Computed values

formula	symmetry	functional	bulk modulus K [GPa]
KLi2As	Pmmn	AM05	20